{"compound": "Sc2V2O7", "space_group": "C2/m", "method": "r2SCAN+D3(BJ)", "magnetic moment per atom [μ_B/atom]": 0.2}
{"compound": "CoAg₃Cu₂", "space_group": "P3m1, trigonal", "method": "r2SCAN meta-GGA", "magnetic moment per atom [μ_B/atom]": 0.3}
{"compound": "MnNi₅", "space_group": "Cmmm, orthorhombic", "system": "(100) face, 5.2 Å thick layer", "method": "vdW-DF2", "magnetic moment per atom [μ_B/atom]": 1.0}
{"compound": "V2TiMoO8", "space_group": "Cmm2", "system": "(100) surface, 9.7 Å film", "method": "r2SCAN meta-GGA", "remark": "doubtful", "magnetic moment per atom [μ_B/atom]": 0.2}